Computed values

SnHf3O8 (I-42m, No. 121) was studied in PBEsol, where its mean electron effective mass equals 0.67 m_e.
Al2GaSb3 (P3m1, No. 156) was studied in PBE, where its mean electron effective mass equals 0.03 m_e.